Crystal; Space group; Case; Method; Remark; Result
BeZn3S2Se2; R3m; (11-20) surface, 9.5 Å film; SG4; -; ionization energy 5.8 eV
La6OsI10; P-1; neutral La vacancy (site 2 of 3), 34-atom cell; N12-SX; -; "calculated widest gap near the Fermi level 1.018 eV; calculated gap between filled and empty levels 0.798 eV; net spin moment of the cell 1 μB; largest spin moment on one atom 0.082 μB"
ordered In₀.₂₅Ga₀.₇₅Se; -; Si_Ga center (site 1 of 3) in a sheet, 16.7% Si; hybrid DFT (HSE06); doubtful; work function 4.0 eV
Mg4PdAl; -; (100) film, about 10 Å thick, with Cd for the outermost Mg; rev-vdW-DF2; -; density of states within about 0.2 eV of the Fermi level 0.418 states/eV per atom
UPd2Al3; P6/mmm; neutral Pd-on-U antisite, 36-atom cell; BEEF-vdW; not the ground state; "density of states within about 0.4 eV of the Fermi level 0.905 states/eV per atom; spin polarisation near the Fermi level 48.98 %; net spin moment of the cell 12.37 μB; largest spin moment on one atom 2.371 μB"
CoCuMn₂Se₄; P-42m, no. 111; -; MACE-MPA-0 (machine-learned potential); -; volume 23 Å³/atom
CoGeLi₂S₄; Pc, no. 7; As_S center (site 1 of 4), 1 in 16; optPBE-vdW; -; "net spin moment of the cell 12.99 μB; largest spin moment on one atom 2.280 μB"
In₃PdSc₄; P4/mmm, no. 123; -; hybrid DFT (HSE06); -; formation energy -0.7 eV/atom
Si₂VZr₂(1 0 0); P4/mbm, no. 127; 9.9 Å film; DFT (PBEsol); -; work function 3.8 eV
CsRbH2Cl4; I422; -; hybrid DFT (HSE06); -; "elastic constant C44 4.41 GPa; Poisson's ratio (Hill average) 0.303; longitudinal speed of sound in a polycrystal 2.702 km/s; transverse speed of sound in a polycrystal 1.435 km/s; elastic Debye temperature 154.8 K"
AlAs₄BGa₂(11-20); R3m, no. 160; 3.9 Å film; hybrid DFT (HSE06); -; calculated band gap 2.3 eV
CaLa2In9; P4/mmm; neutral In vacancy (site 2 of 4), 24-atom cell, from the pure elements; DFT (PBEsol); -; formation energy 1.5 eV